DFT results

When ZnTe (F-43m) with Br replacing 1.56% of the Te atoms (2.8×10²⁰ cm⁻³) (periodic dopant array, charge state q = 0, cell fixed to the undoped r2SCAN+rVV10 lattice, no SOC) is calculated with DFT (r2SCAN) (remark: the same calculation in HSE06 missed its lab check; the sampled k-points may miss some valleys), the rise of the absorption edge (undoped host with as many electrons in jellium) is 0.530 eV, the optical effective mass (undoped host with as many electrons in jellium) is 0.231 m_e and the unscreened plasma energy (undoped host with as many electrons in jellium) is 1.29 eV.
We ran DFT (r2SCAN) on ZnSe (F-43m) with P replacing 1.56% of the Se atoms (3.4×10²⁰ cm⁻³) (regularly spaced neutral dopants, constrained to the pristine r2SCAN cell, no SO coupling) (remark: the same calculation in HSE06 missed its lab check) and found that its rise of the absorption edge is 0.122 eV, its optical effective mass of the holes is 0.785 m_e and its unscreened plasma energy is 0.777 eV.
When GaSb (F-43m) with Mg replacing 3.12% of the Ga atoms (5.5×10²⁰ cm⁻³) (periodic dopant array, charge state q = 0, cell fixed to the undoped r2SCAN+rVV10 lattice, no SOC) is calculated with DFT (r2SCAN) (remark: the same calculation in HSE06 missed its lab check), the rise of the absorption edge (undoped host with as many holes in rigid bands) is 0.487 eV, the optical effective mass (undoped host with as many holes in rigid bands) is 0.320 m_e and the unscreened plasma energy (undoped host with as many holes in rigid bands) is 1.54 eV.
When Cl_O-doped MgZnO₂ (Pmc21) at 6.25% site fraction, 2.6×10²¹ Cl/cm³ (ordered alloy, periodic array of neutral dopants, site beside 2 Mg and 2 Zn, at the undoped r2SCAN lattice, site symmetry m, no spin-orbit coupling) is calculated with DFT (r2SCAN) (remark: the same calculation in HSE06 missed its lab check; another form is close in energy, and other methods may prefer it), the rise of the absorption edge (undoped host with as many electrons in rigid bands) is 1.588 eV, the optical effective mass (undoped host with as many electrons in rigid bands) is 0.601 m_e and the unscreened plasma energy (undoped host with as many electrons in rigid bands) is 2.46 eV.
When InN (space group P6_3mc) doped with 4.5×10²⁰ cm⁻³ of Se replacing 1.39% of the N atoms (regularly spaced neutral dopants, constrained to the pristine r2SCAN cell, no SO coupling) is calculated with DFT (r2SCAN) (remark: the same calculation in HSE06 missed its lab check), the rise of the absorption edge (undoped host with as many electrons in rigid bands) is 1.357 eV, the optical effective mass (undoped host with as many electrons in rigid bands) is 0.334 m_e and the unscreened plasma energy (undoped host with as many electrons in rigid bands) is 1.36 eV.
We ran TASK on r2SCAN geometries on GaSb (F-43m) with Sn replacing 3.12% of the Sb atoms (5.5×10²⁰ cm⁻³) (periodic dopant array, charge state q = 0, cell fixed to the undoped r2SCAN+rVV10 lattice, no SOC) (remark: the same calculation in HSE06 missed its lab check) and found that its rise of the absorption edge (undoped host with as many holes in rigid bands) is 0.504 eV, its optical effective mass (undoped host with as many holes in rigid bands) is 0.306 m_e and its unscreened plasma energy (undoped host with as many holes in rigid bands) is 1.57 eV.
When ZnTe (F-43m) with P replacing 1.56% of the Te atoms (2.8×10²⁰ cm⁻³) (periodic dopant array, charge state q = 0, cell fixed to the undoped r2SCAN+rVV10 lattice, no SOC) is calculated with DFT (r2SCAN) (remark: the same calculation in HSE06 missed its lab check), the rise of the absorption edge (undoped host with as many holes in rigid bands) is 0.198 eV, the optical effective mass (undoped host with as many holes in rigid bands) is 0.509 m_e and the unscreened plasma energy (undoped host with as many holes in rigid bands) is 0.868 eV.